Computed values

* zirconium ditelluride in C2/m: DFT (PBEsol) θD^el 220.3 K
* YLuVAsO8 in I-4m2: LDA+U θD^el 463.5 K
* NaICl in P1: hybrid DFT (HSE06) θD^el 113.2 K
* ZrZn2Ga in I4/mmm: DFT (PBEsol) θD^el 306.3 K
* Ba2CaSbBr2Cl in P4/mmm: DFT (PBEsol) θD^el 196.3 K
* Ti2WAl in P4/mmm: DFT-LDA θD^el 409.9 K
* BeZnS2 in Pmn21: SevenNet-l3i5+D3(BJ) (machine-learned potential) θD^el 440.4 K
* In3PSb2 in P3m1: hybrid DFT (HSE06) θD^el 229.3 K
* RbKAuBi in P2_1/m: DFT (PBEsol) θD^el 108.5 K
* ScAl3B8 in P6/mmm: PET-OMAD-S (machine-learned potential) θD^el 959.2 K
* Ba2PI in R3m: DFT (PBEsol) θD^el 170.1 K
* marcasite-type iron diselenide in Pnnm, at 4 GPa: DFT (r2SCAN) θD^el 501.3 K [observed: FeSe2 (Pnnm) at ambient pressure: Debye temperature 366 K (calorimetric)]
* AgZn3InO5 in P1: DFT (r2SCAN) θD^el 295.7 K
* Ti2VSi3 in Amm2: hybrid DFT (HSE06) θD^el 632.2 K
* IrCuGaAl in Cmme: DFT (PBEsol) θD^el 399.8 K
* Zn3GaAlO6 in R3m: DFT (PBEsol) θD^el 459.9 K
* CdTl2SiSe4 in I-42m: DFT (PBEsol) θD^el 148.9 K
* K2AuSb in Cmcm: DFT (PBEsol) θD^el 137.2 K
* calcium metatantalate in P-31m: DFT-LDA θD^el 401.8 K
* CsKNaP in P-3m1: DFT (PBEsol) (remark: doubtful: it relaxed to a cell whose proportions differ from the given one's by over 8%) θD^el 167.1 K
* Ag6SbAsO8 in P23: HISS θD^el 200.9 K
* BaSnN2 in I-42d: SOGGA θD^el 286.2 K
* Mg2In3GaO8 in R-3m: DFT (PBEsol) θD^el 478.3 K
* HfZnNiAl in F-43m: DFT (PBEsol) θD^el 312.9 K
* ZrZnGa2 in P4/mmm: hybrid DFT (HSE06) θD^el 407.2 K
* LiTl4F5 in I4/m: DFT (PBEsol) θD^el 150.7 K
* FrRbAg2Te2 in P-3m1: AM05 θD^el 153.3 K
* LiNbTe2 in P6_3/mmc: DFT (PBEsol) θD^el 273.6 K
* CdZrNi2 in P4/mmm: DFT (PBEsol) θD^el 309.7 K
* Ti4Si3C in Pm-3m: PET-MAD-S 1.6 (machine-learned potential) θD^el 583.6 K
* Cs2CdH4 in I4/mmm: DFT (PBEsol) θD^el 184.0 K
* Zn4SSe2Te in Pmm2: Stillinger-Weber (force field) θD^el 305.0 K